First-principles data

Within HSE06, an As_{Se} center in barium hexaselenodiphosphate(IV) (P21/c) (site 4e at 0.33 0.52 0.26) is found to have a (2+/+) level relative to the valence band maximum of 0.05 eV, a (2+/+) level's depth below the conduction band minimum of 3.08 eV, a (+/0) level relative to the valence band maximum of 0.81 eV, a donor ionization energy (+/0) of 2.32 eV, an acceptor ionization energy (0/−) of 1.43 eV and a (0/−) level's depth below the conduction band minimum of 1.70 eV.
A S_{i} center in Ca3SeS2 (P-3m1) was studied in HSE06 (remark: further charges may be stable), where its (2+/0) level relative to the valence band maximum equals 0.13 eV and its (2+/0) level's depth below the conduction band minimum equals 2.97 eV.
A H_{i} center in chalcopyrite silver gallium diselenide was studied in HSE06 (remark: further charges may be stable), where its (+/−) level relative to the valence band maximum equals 1.36 eV and its (+/−) level's depth below the conduction band minimum equals 0.04 eV.
Within r2SCAN+rVV10 with HSE06 band edges, a V_{Ba} center in Ba3P2Se8 (P21/c) (site 4e at 0.42 0.52 0.33) (remark: further charges may be stable) is found to have a (2+/0) level relative to the valence band maximum of 0.27 eV, a (2+/0) level's depth below the conduction band minimum of 1.76 eV, a (−/2−) level relative to the valence band maximum of 0.67 eV and a (−/2−) level's depth below the conduction band minimum of 1.36 eV.
Within HSE06, a N_{Te} center in LaCuTeS (P21/c) is found to have an acceptor ionization energy (0/−) of 0.01 eV and a (0/−) level's depth below the conduction band minimum of 1.05 eV.
Interstitial Mg in Mg2GeO4 (Pnma) was studied in r2SCAN with HSE06 band edges (remark: further charges may be stable), where its (2+/+) level relative to the valence band maximum equals 4.42 eV, its (2+/+) level's depth below the conduction band minimum equals 1.05 eV, its (+/0) level relative to the valence band maximum equals 4.53 eV and its donor ionization energy (+/0) equals 0.95 eV.
A V_{F} center in (pentafluorophenyl)silver(I) (Cmcm) (site 8g at 0.24 0.16 0.25) was studied in r2SCAN+rVV10 with HSE06 band edges (remark: further charges may be stable), where its (+/0) level relative to the valence band maximum equals 0.09 eV, its donor ionization energy (+/0) equals 3.91 eV, its acceptor ionization energy (0/−) equals 2.84 eV and its (0/−) level's depth below the conduction band minimum equals 1.15 eV.
Within r2SCAN with HSE06 band edges, a V_{Si} center in Ba3Ca2Si2N6 (C2/c) is found to have a (4+/2+) level relative to the valence band maximum of 0.01 eV, a (4+/2+) level's depth below the conduction band minimum of 2.62 eV, a (2+/+) level relative to the valence band maximum of 1.52 eV, a (2+/+) level's depth below the conduction band minimum of 1.11 eV, a (−/2−) level relative to the valence band maximum of 2.13 eV and a (−/2−) level's depth below the conduction band minimum of 0.50 eV.
Within r2SCAN+rVV10 with HSE06 band edges, an O_{P} center in Ba2CaAl2P4 (C2/m) (site 4i at 0.47 0 0.25) is found to have a (+/0) level relative to the valence band maximum of 1.00 eV and a donor ionization energy (+/0) of 0.02 eV.
Within DD-RSH-CAM, a Li_{Cd} center in CdGeAsP (I212121) is found to have an acceptor ionization energy (0/−) of 0.02 eV and a (0/−) level's depth below the conduction band minimum of 1.08 eV.
A Se_{i} center in ordered ZnTe0.125Se0.875 (F-43m) was studied in r2SCAN with HSE06 band edges, where its (2+/+) level relative to the valence band maximum equals 0.10 eV, its (2+/+) level's depth below the conduction band minimum equals 2.03 eV, its (+/0) level relative to the valence band maximum equals 0.27 eV and its donor ionization energy (+/0) equals 1.86 eV.
Within r2SCAN with HSE06 band edges, an O_{S} center in KPt2S3 (R-3m) is found to have an acceptor ionization energy (0/−) of 2.08 eV and a (0/−) level's depth below the conduction band minimum of 0.04 eV.
An In_{Cd} center in Ag2CdSiTe4 (I-42m) was studied in r2SCAN+rVV10 with HSE06 band edges, where its (+/0) level relative to the valence band maximum equals 0.99 eV, its donor ionization energy (+/0) equals 0.12 eV, its acceptor ionization energy (0/−) equals 1.08 eV and its (0/−) level's depth below the conduction band minimum equals 0.03 eV.
Within r2SCAN with HSE06 band edges, Ba vacancy in BaAlNbO5 (C2/c) is found to have a (−/2−) level relative to the valence band maximum of 1.53 eV and a (−/2−) level's depth below the conduction band minimum of 2.95 eV.
A F_{O} center in InTa(PO4)2(SO4) (Cc) (site 4a at 0.49 0.4 0.68) was studied in HSE06 (remark: further charges may be stable), where its (+/0) level relative to the valence band maximum equals 4.27 eV, its donor ionization energy (+/0) equals 0.78 eV, its acceptor ionization energy (0/−) equals 4.98 eV and its (0/−) level's depth below the conduction band minimum equals 0.06 eV.
Within HSE06, the N_{O}-La_{Zr} complex in zircon (ZrSiO4) (remark: La_Zr–N_O(+4) may not be converged; La_Zr–N_O(+3) may not be converged; the host may rearrange around La_Zr–N_O(+3); the host may rearrange around La_Zr–N_O(+4)) is found to have a (4+/3+) level relative to the valence band maximum of 0.82 eV and a (4+/3+) level's depth below the conduction band minimum of 5.63 eV.
Interstitial P in BaSi7P10 (P1) was studied in HSE06 (remark: further charges may be stable), where its (3+/+) level relative to the valence band maximum equals 0.67 eV, its (3+/+) level's depth below the conduction band minimum equals 0.71 eV, its (+/0) level relative to the valence band maximum equals 1.35 eV and its donor ionization energy (+/0) equals 0.03 eV.
A Nb_{Zr} center in Na2Cu2ZrS4 (C2/m) was studied in r2SCAN with HSE06 band edges, where its (+/0) level relative to the valence band maximum equals 0.23 eV and its donor ionization energy (+/0) equals 0.50 eV.
Within r2SCAN with HSE06 band edges, Be on B's site in Mg8B5N10I (Imma) (site 8h at 0 0.11 0.1) (remark: further charges may be stable) is found to have an acceptor ionization energy (0/−) of 1.48 eV and a (0/−) level's depth below the conduction band minimum of 2.45 eV.
A H_{i} center in MgBe2S3 (Cc) was studied in HSE06, where its (+/−) level relative to the valence band maximum equals 2.30 eV and its (+/−) level's depth below the conduction band minimum equals 1.82 eV.
A F_{O} center in SrHg2O2Cl2 (P21/c) (site 4e at 0.33 0.08 1.0) was studied in HSE06, where its (+/−) level relative to the valence band maximum equals 2.18 eV and its (+/−) level's depth below the conduction band minimum equals 0.90 eV.
A Cr_{Sn} center in langasite-type La3Ga5SnO14 was studied in HSE06 (remark: By its imaginary polar vibration the perfect crystal would distort at 0 K, and these numbers are for the undistorted form), where its (2+/+) level relative to the valence band maximum equals 0.53 eV, its (2+/+) level's depth below the conduction band minimum equals 4.64 eV, its (+/0) level relative to the valence band maximum equals 1.14 eV, its donor ionization energy (+/0) equals 4.03 eV, its acceptor ionization energy (0/−) equals 2.25 eV and its (0/−) level's depth below the conduction band minimum equals 2.93 eV.
Within HSE06, a V_{Sc} center in Sr3ScP3 (P21/c) is found to have a (3+/+) level relative to the valence band maximum of 0.99 eV, a (3+/+) level's depth below the conduction band minimum of 1.35 eV, a (+/3−) level relative to the valence band maximum of 1.39 eV and a (+/3−) level's depth below the conduction band minimum of 0.95 eV.
Ge on N's site in BeGeN2 (I-42d) was studied in r2SCAN with HSE06 band edges, where its (3+/2+) level relative to the valence band maximum equals 0.88 eV, its (3+/2+) level's depth below the conduction band minimum equals 3.58 eV, its (2+/+) level relative to the valence band maximum equals 1.18 eV, its (2+/+) level's depth below the conduction band minimum equals 3.28 eV, its (+/0) level relative to the valence band maximum equals 1.95 eV and its donor ionization energy (+/0) equals 2.51 eV.